{"formula": "short-circuited V(110)/wurtzite Al₀.₇₅Sc₀.₂₅N(0001)/V(110) capacitor", "case": "8 layers of cations, ordered alloy, minority-cation zigzag chains, bcc V electrode at the film's in-plane lattice constant, monodomain", "xc": "PBEsol with a finer k-mesh on r²SCAN+rVV10 geometries", "remark": "the same calculation in HSE06 missed its lab check; the electrode is strained by up to 5.3%; an interface reacted", "electron barrier Φe at the interface with negative bound polarization charge [eV]": 0.93, "electron injection barrier at the electrode to which the polarization points [eV]": 1.44, "depth of the valence-band maximum below the electrode Fermi level (P away from the interface) [eV]": 2.70, "φBp at the interface where P points from the film into the electrode [eV]": 2.20}
{"formula": "H_O in a-InTiO (In:Ti = 5:1)", "xc": "HISS", "remark": "a learned potential made the glass; not checked against measurements; leaves out levels buried in the valence band; some of its traps are shallow in r2SCAN, and may ionise in a larger cell", "σ_sites of the occupied KS defect level, charge -1 [eV]": 0.26}
{"formula": "clean β-Ga₂O₃ (010) surface", "case": "ordered monolayer of the sulfonic acid C10H5F17O3S (R-SO3H → RSO3* + H*, R = 1H,1H,2H,2H-perfluorodecyl, H* on a surface anion), areal density 2.91 nm⁻², 2-molecule supercell", "xc": "BEEF-vdW on rev-vdW-DF2 geometries", "remark": "this kind of calculation missed its lab check; such changes were mostly too negative", "coating-induced work function change Δφ from the vacuum level shift under flat-band conditions [eV]": 0.75}
{"formula": "amorphous gallium zinc oxide with an atomic Ga:Zn ratio of 2:1", "case": "O atom (neighbours Ga at 1.88 Å (which has 3 O), Ga at 1.90 Å (5 O), Zn at 2.04 Å (5 O); 3.01 Å from the defect) at an O vacancy (charge +1; the missing O was bonded to 2 Ga and 1 Zn; nearest metals Ga at 1.9 Å, Zn at 2.2 Å, Ga at 2.7 Å, Ga at 3.1 Å and Ga at 3.3 Å)", "xc": "HSE06 on r²SCAN geometries", "remark": "not checked against measurements; a learned potential made the glass; this form is never the stable one in HSE06", "isotropic component of the ¹⁷O hyperfine tensor [MHz]": -47.9, "principal ¹⁷O HFCC (smallest in magnitude) [MHz]": -35.9, "intermediate-magnitude ¹⁷O A-tensor principal component [MHz]": -36.4, "oxygen-17 principal hyperfine parameter A of largest magnitude [MHz]": -71.6}
{"formula": "iridium dioxide (IrO₂)", "sg": "No. 136", "case": "vacancy-mediated migration of La, substitutional on the Ir site, paired with V_Ir", "xc": "RPBE on r²SCAN geometries", "remark": "not checked against measurements; a structure wasn't relaxed in its final electronic state; the host rearranges differently round the pair and the lone vacancy", "Eb(solute–vacancy), with Eb > 0 for attraction [eV]": 0.89}
{"formula": "F-terminated monoclinic HfO₂(001) (7.6 bridging F/nm²)", "case": "C atom (in C2H5O; bonded to 3 H and C) of reacted Si(OEt)4 (split into C6H15O3Si (on Hf and O) and C2H5O (on Hf)), coverage = 0.95/nm2", "xc": "r²SCAN ΔSCF on r²SCAN+rVV10 geometries", "remark": "not checked against measurements; one of several forms of this termination; the surface is metastable, as it has a lower form; other products may be lower", "C 1s binding energy shift vs. C bonded to 3 H and C in gas-phase TEOS [eV]": -0.25, "initial-state part of the C 1s shift (relative to C bonded to 3 H and C in gaseous Si(OEt)4) [eV]": 0.79, "final-state (screening) part of the C 1s shift (relative to C bonded to 3 H and C in gaseous Si(OEt)4) [eV]": -1.04}
{"formula": "one Ti interstitial in organosilicate glass (SiCOH) with one CH3 per Si", "case": "mean of per-cell minimum-energy sites", "xc": "DD-PBE0 on r²SCAN geometries", "remark": "not checked against measurements; the glass is a bond-switching model; this method may prefer other sites", "ε(1+/0) − Ev [eV]": 5.94}
{"formula": "CdTe (F-43m) at a substitutional Sb doping level of 9.0×10²⁰ cm⁻³ (Te-site dopant fraction x = 6.25%)", "case": "ordered doping with neutral centers, lattice parameters constrained to undoped r2SCAN+rVV10 values, excluding spin-orbit coupling", "xc": "r²SCAN", "remark": "not checked against measurements", "valence band maximum minus Fermi energy for the pristine crystal with an equal number of holes in the rigid-band picture [eV]": 0.198, "Fermi-level density of states N(EF) for the same number of holes in rigid host bands [per eV per cm³]": 7.1e+21}
{"formula": "clean W(110)", "case": "band of the Mo-O stretch of O bonded to Mo and W (mixed with the W-O stretch of O bonded to Mo and W; one mode per cell) at the reacting site before the step MoO2Cl* → MoO2* + Cl* (earlier: MoO2Cl2 dissociates at its bond to Cl), supercell cross-section 1.1 nm²", "xc": "GGA-PBEsol", "remark": "such values missed their lab check in r2SCAN+rVV10; other bonds also changed, which the equation doesn't show", "harm. freq. [cm⁻¹]": 646}
{"formula": "the reaction Ni(tmeda)Cl2* → Ni(tmeda)Cl* + Cl* on Al-terminated NiAl(100)", "case": "tmeda: tetramethylethylenediamine", "xc": "RPBE//rev-vdW-DF2", "remark": "this method puts whole depositions too far uphill; may be bound too weakly, as this method favours another spin", "ΔE_rxn (species adsorbed separately) [eV]": -0.42}
{"formula": "(2×1)-reconstructed Si₀.₅Ge₀.₅(100) with each dimer atom capped by a single Cl", "case": "C atom (in C2H5Zn; bonded to 3 H and C) of reacted ZnEt2 (split into C2H5ClZn (with Cl from the slab, on Cl) and C2H5 (on Ge)), coverage = 0.82/nm2", "xc": "r²SCAN ΔSCF on r²SCAN+rVV10 geometries", "remark": "its lab check passed, but had no case like this; one random arrangement of the alloy; other products may be lower", "C 1s binding energy (referenced to the vacuum level of the adsorbate-free surface, calibrated to one measured line) [eV]": 289.93}
{"formula": "luzonite Ga₀.₇₅Al₀.₂₅As", "sg": "No. 215", "case": "Mo interstitial defect, ordered alloy", "xc": "HSE", "remark": "a lower state may be missing; this method missed its lab check", "most positive thermodynamically stable charge state [e]": 2, "lowest stable net charge [e]": 0.00}